First-principles data

According to DFT (r2SCAN), V10Ga6C in P-31m has an atomic volume of 13 Å^3/atom.
At the DFT (r2SCAN) level, Ti3PdAl2C in Fd-3m shows an atomic volume of 14 Å^3/atom.
At the DFT (r2SCAN) level, Ca2Ga2Sn in Cmmm shows an atomic volume of 24 Å^3/atom.
According to DFT (r2SCAN), Cs2RbGaF6 in Fm-3m has an atomic volume of 19 Å^3/atom.